Formula; Space group; Case; Functional; Remark; Result
m-O₂Zr; -; S hopping between interstitial positions, path: the lowest for long-range travel within one plane, charge +2; DFT-PBEsol; "a rival form or path lies close; not checked against measurements"; "volume of migration, defined as +∂Em/∂p 10.4 Å3; strain derivative of the migration barrier for biaxial strain in the (001) plane (tensile positive) -61 meV/%; strain derivative of the migration barrier for uniaxial stress along [100] (tensile strain positive) 37 meV/%"
quartz-type GeO₂; -; Pt hopping between interstitial positions, path: the lowest for long-range travel along one line, charge +2; DFT-PBEsol; "a rival form or path lies close; not checked against measurements"; "volume of migration, defined as +∂Em/∂p 11.6 Å3; strain derivative of the migration barrier for biaxial strain in the (001) plane (tensile positive) -47 meV/%; min. dE_m/dε over orientations (uniaxial stress ∥ [100], tensile ε > 0) -25 meV/%; max. dE_m/dε over orientations (uniaxial stress ∥ [100], tensile ε > 0) 4 meV/%"
bixbyite In₂O₃; Ia3̄; Cr hopping between interstitial positions, path: the lowest for long-range travel, charge +3; DFT-HSE06; "depends on the cell's size; a rival form or path lies close; not checked against measurements"; volume of migration, defined as +∂Em/∂p 5.5 Å3
anatase O₂Ti; -; La hopping between interstitial positions, path: the lowest for long-range travel within one plane, charge +3; DFT-HSE06; "a rival form or path lies close; not checked against measurements"; "volume of migration, defined as +∂Em/∂p -7.6 Å3; strain derivative of the migration barrier for biaxial strain in the (001) plane (tensile positive) -7 meV/%; min. dE_m/dε over orientations (uniaxial stress ∥ [100], tensile ε > 0) -52 meV/%; max. dE_m/dε over orientations (uniaxial stress ∥ [100], tensile ε > 0) 46 meV/%"